r²SCAN run on rhombohedral GeVO2 (R-3m) finished: shear modulus = 64 GPa, Young's modulus = 164 GPa
r²SCAN run on orthorhombic HfZn4 (Imma) finished: net magnetic moment = 0.00 μB/atom